r²SCAN ΔSCF predicts that an O atom (neighbours Zn at 1.85 Å (which has 3 O), Ga at 1.89 Å (4 O), In at 2.12 Å (3 O); 2.71 Å from the defect) at an O vacancy holding one H (charge +1; as H on metal; the missing O was bonded to 2 In and 1 Zn; nearest metals In at 2.1 Å, Zn at 2.5 Å, In at 2.6 Å, Zn at 2.9 Å and Zn at 3.7 Å) in amorphous InGaZnO4 of low density (4.75 g/cm³) (remark: not checked against measurements; a learned potential made the glass; without the cell's charged background, about 0.2 eV higher per unit of positive charge) has a core-level O 1s binding-energy shift (relative to its element's mean in the defect-free film) of 0.38 eV.